With harmonic transition-state theory on r2SCAN+rVV10//rev-vdW-DF2, we obtain for the reaction CH3OH* → CH3O* + H* on Ru(0001) precovered with 1.9 (Cp) per nm² (1.59 nm² cell) (remark: the same calculation in rev-vdW-DF2 missed its lab check on clean surfaces' barriers; any barrier to entering the layer is left out) a log10 of the reactive uptake coefficient at 300 °C, excluding site blocking by the layer of -0.5.